Computed values

Formula  Symmetry  Case  Theory  Remark  Result
a-HfO2 between two TiN(001) contacts  -  O atom (bonded to 3 Hf at 1.97 to 2.28 Å; 2.5 Å from the defect's centre; 4.2 Å into the amorphous HfO2 from the electrode's outer plane) at an O vacancy (2.2 Å into the amorphous HfO2 from the electrode's outer plane) in a stack  PBEsol ΔSCF on r²SCAN geometries  atoms' shifts narrowly missed their lab check; one small model of the interface; the stack has a lower, rebuilt form; includes a wider rearrangement of the stack; atoms move off their sites; the oxide's binding energies are probably too high  O 1s BE (vs. E_F, calibrated to one measured line) 531.78 eV
gas-phase dissociative electron attachment e⁻ + AsH(NEtMe)2 → AsH(NEtMe) + NEtMe⁻  -  -  CCSD(T)//ωB97X-D3(BJ)  not checked against measurements  thermochemical onset at 0 K 1.74 eV
wurtzite GaN with Ca on 16.7% of the cation sites and Si on 16.7% of the cation sites  -  (0001) film at -2% biaxial strain, one quasi-random Ga32Ca8Si8N48 cell, lowest unconstrained path found for polarization reversal in 48 formula units  DFT (r2SCAN)  not checked against measurements  polarization reversal barrier 80.4 meV per formula unit
OH-terminated m-ZrO2(-111) (4.5 bridging OH nm⁻²)  -  W atom (bonded to 6 F, and to 2 O of the surface) of intact adsorbed WF6, coverage = 0.75/nm2  r²SCAN+rVV10  a bond of the surface opens  smallest bond length d(W–F) 1.85 Å; length of the longest tungsten–fluorine bond 2.13 Å; shortest adsorbate–surface W–O distance 1.96 Å; distance from W to the farthest surface O atom bonded to it 2.03 Å; height along the surface normal, measured from the adsorbate-free slab's topmost heavy atom 1.1 Å
MoSi2 (molybdenum disilicide)  P6222  C40, tension ∥ [0001], all other σ_ij = 0  DFT (r2SCAN)  treated as a metal, though r2SCAN gives it a small gap  lateral strain ε_lat normal to the plane containing the load axis and [2-1-10] at 1% longitudinal tensile strain -0.2 %; lateral strain ε_lat normal to the plane containing the load axis and [2-1-10] at 2.5% longitudinal tensile strain -0.6 %; lateral strain ε_lat normal to the plane containing the load axis and [2-1-10] at 5% longitudinal tensile strain -1.1 %; lateral strain ε_lat normal to the plane containing the load axis and [2-1-10] at 7.5% longitudinal tensile strain -1.6 %; lateral strain ε_lat normal to the plane containing the load axis and [2-1-10] at 10% longitudinal tensile strain -2.0 %; lateral strain ε_lat normal to the plane containing the load axis and [2-1-10] at 12.5% longitudinal tensile strain -2.4 %
gas-phase ligand exchange Ir(Me-amd)(CO)2 + Si2H6 → IrH(CO)2 + CH3NC(CH3)N(CH3)SiH2SiH3  -  Me-amd: N,N'-dimethylacetamidinate  transition-state theory with Eckart tunneling on PBE0-D3(BJ)//ωB97X-D3(BJ)  not checked against measurements  base-10 logarithm of the limiting high-pressure rate constant k_∞ in cm³ molecule⁻¹ s⁻¹ at 100 °C -25.4; base-10 logarithm of the limiting high-pressure rate constant k_∞ in cm³ molecule⁻¹ s⁻¹ at 200 °C -21.7; base-10 logarithm of the limiting high-pressure rate constant k_∞ in cm³ molecule⁻¹ s⁻¹ at 300 °C -20.0; base-10 logarithm of the limiting high-pressure rate constant k_∞ in cm³ molecule⁻¹ s⁻¹ at 400 °C -19.3
antipolar Pbca phase of HfO2 with Al and P substituted on 3.12% and 3.12% of the cation sites, respectively  -  stress-free, Hf30AlPO64 SQS supercell, one configuration  DFT-LDA  not checked against measurements; a more distorted form of the stress-free polar phase is lower  energy relative to the polar orthorhombic Pca2_1 phase -5.3 meV per formula unit
ZrI3 adsorbed on Al-terminated D023-ZrAl3(110)  -  -  r²SCAN+rVV10//rev-vdW-DF2  the same calculation in rev-vdW-DF2 missed its lab check on binding energies  Gibbs adsorption energy within the harmonic approximation at 200 °C and 10 Pa -2.00 eV; Gibbs adsorption energy within the harmonic approximation at 300 °C and 10 Pa -1.72 eV; Gibbs adsorption energy within the harmonic approximation at 400 °C and 10 Pa -1.44 eV
amorphous In-Ga-Zn oxide (In:Ga:Zn = 2:1:1)  -  nearest metal to an H on metal at interstitial H (charge -1)  DFT (r2SCAN)  such values missed their lab check; a learned potential made the glass; some sites include a lasting rearrangement of the glass; most sites probably have a lower form  maximum magnitude of C_Q(⁷¹Ga) over 8 such Ga sites 28.9 MHz; standard deviation (1σ) of the magnitude of the ⁷¹Ga quadrupolar coupling constant C_Q over 8 sites where that atom is Ga 9.5 MHz
polar orthorhombic Hf0.75Zr0.25O2 (space group 29) with cation-site Mg at 3.12% and compensating O vacancies on 1.56% of the O sublattice  -  cell relaxed to zero stress, single Hf23Zr8MgO63 SQS, all units switched together through Pbcm, oxygen penetrating the cation planes  HSE06 on r²SCAN+rVV10 geometries  -  calculated bandgap (at the transition state) 5.05 eV
(101) face of α-cristobalite SiO2 carrying 4.9 OCH3 per nm²  -  etch step (*O)3Si(OCH3) + H2O(g) → (*O)3Si(OH) + CH3OH(g) (H2O replacing OCH3), computational cell spanning 1.63 nm² in the surface plane  r²SCAN+rVV10  not checked against measurements  energy of adsorption before reaction (negative = favourable) -0.48 eV; ΔE_rxn with reactants and products at infinite separation 0.13 eV; reaction energy from separated reactants to separated products at the most favorable site found 0.06 eV; reaction energy before product desorption (relative to isolated reactants) -0.28 eV; E_des of the gaseous product 0.41 eV
Ruddlesden-Popper Sr5Ti4O13 supercell (2 f.u.) in which Ca replaces 4 of the Sr atoms  -  energetically preferred among sampled configurations, mechanically free, C2221 structure  DD-PBE0 on r²SCAN+rVV10 geometries  not checked against measurements  calculated bandgap 3.44 eV
NiCl2 (10-14) surface  -  ligand transfer Cl* + Hdmae → dmae* + HCl (dmae = 2-dimethylaminoethoxide), which hands dmae to a top Ni atom (originally bonded to 5 Cl), simulation cell with a 1.44 nm² cross-section parallel to the surface  r²SCAN+rVV10  -  O-Ni separation at the saddle point (bond formed in the reaction) 2.18 Å; H-Cl separation at the saddle point (bond formed in the reaction) 1.49 Å; interatomic H-O distance in the activated complex (bond cleaved by the reaction) 1.20 Å; Cl-Ni interatomic distance at the saddle point, shorter of two bonds the reaction breaks 3.24 Å; Cl-Ni distance at the transition state, a bond that the reaction breaks, longer of two 3.75 Å; ν_imag of the transition state (lower bound) 81 1/cm
metathesis reaction Ga(CH3)3 + BBr3 → Ga(CH3)2Br + BBr2CH3 in the gas phase  -  -  ωB97M-V//ωB97X-D3(BJ)  not checked against measurements  enthalpy change from reactants to products at 298 K -113.2 kJ/mol; Gibbs free energy of reaction at 100 °C and 1 bar -117.5 kJ/mol; Gibbs free energy of reaction at 200 °C and 1 bar -118.6 kJ/mol; Gibbs free energy of reaction at 300 °C and 1 bar -119.6 kJ/mol; Gibbs free energy of reaction at 400 °C and 1 bar -120.6 kJ/mol
pristine Cu2O(111)  -  surface Cu atom (bonded to 2 H and O, and to C of the adsorbate; 0.6 Å below the adsorbate-free surface's top heavy atom) beside reacted ZnEt2 (split into C2H5Zn (on Cu and O) and C2H5O (with O from the slab, with no bond to the surface)), coverage = 0.81/nm2  r²SCAN ΔSCF on r²SCAN+rVV10 geometries  its lab check passed, but had no case like this; another termination may be more stable; the surface is metastable, as it has a lower form; includes a rearrangement of the slab; other products may be lower; less sure for a transition metal in a compound  Cu 2p3/2 chemical shift referenced to the substrate's own Cu 2p3/2 line 0.56 eV; initial-state contribution to the Cu 2p3/2 core-level shift relative to the substrate peak 0.16 eV; Cu 2p3/2 XPS shift due to final-state effects, measured from the substrate's own peak 0.40 eV
reactant-complex minimum on the gas-phase potential energy surface for the protolysis NbI5 + HN(CH3)2 → Nb(N(CH3)2)I4 + HI  -  spin-zero state  ωB97X-D3(BJ)  -  r_H–I (bond formed during the reaction) 2.91 Å; H-I MBO (bond formed on reaction) 0.00